First-principles data

| Formula | Symmetry | Functional | Density of states within about 0.2 eV of the Fermi level [states/eV per atom] |
|---|---|---|---|
| monoclinic In2Sb2S3Te3 | No. 6 | r²SCAN+D3(BJ) | 0.196 |